| Crystal | Symmetry | Method | Remark | Elastic constant C44 [GPa] |
|---|---|---|---|---|
| TiMoC | P3m1 | PET-OMAD-S (machine-learned potential) | doubtful: the cell is unstable against strain in DFT | 45.28 |